r2SCAN+rVV10 gives Tl4Cu3O4Br2 (P4/mmm) a formation energy of -0.74 eV per atom.